Computed values

compound, symmetry, case, method, result
Zr3CN, R3c, +2% biaxial strain in the (0001) plane, DFT-PBEsol, lattice constant a 5.769 Å; lattice constant c 15.60 Å; density 6.641 g/cm³; mean distance to the nearest neighbour 2.282 Å; shortest distance from Zr to its first shell of neighbours 2.275 Å; longest distance from Zr to its first shell of neighbours 2.334 Å
Ni-Al compound NiAl7, Cmmm, -, DFT-PBE, lattice constant a 7.666 Å; lattice constant b 11.61 Å; lattice constant c 2.778 Å; density 3.325 g/cm³; mean distance to the nearest neighbour 2.630 Å
cobalt platinum nickel silicide CoPtNi2Si4, Pm, +1% uniaxial strain along [001], DFT (r2SCAN), "density of states within about 0.2 eV of the Fermi level 0.264 states/eV per atom; energy relative to the unstrained cell 0.800 meV/atom; uniaxial stress, positive in tension 2.106 GPa"
wurtzite CdTe, -, +1.6% biaxial strain in the (0001) plane, DFT-PBEsol, lowest optical phonon at the zone centre (negative if imaginary) 28.15 cm⁻¹
S7 Se1 Sn2 Zr2, P3m1, at 1 GPa, PBE+D3(BJ), calculated smallest direct gap 1.045 eV
copper zinc oxide CuZnO2, P4/nmm, -, DFT-PBE, density of states within about 0.2 eV of the Fermi level 0.307 states/eV per atom
Ti-Ta-Re compound TiTaRe2, Pmmm, -, PET-OMAD-S (machine-learned potential), lowest optical phonon at the zone centre (negative if imaginary) 104.8 cm⁻¹
Ta5NbN6, Imm2, -, DFT-PBE, density of states within about 0.4 eV of the Fermi level 0.119 states/eV per atom